DFT results

Compound	Case	Method	Remark	ΔE$_B$(Co 2p3/2) relative to the substrate line [eV]
uncovered (111) face of CoSi$_2$ with a terminal silicon–cobalt–silicon trilayer	surface Co atom (bonded to 7 Si, and to W of the adsorbate; 0.4 Å below the adsorbate-free surface's top heavy atom) beside intact adsorbed WCl5, coverage 0.91 per nm²	PBEsol ΔSCF on r²SCAN+rVV10 geometries	its lab check passed, but had no case like this; may be in another magnetic state; at best metastable, as a reacted form is lower	0.14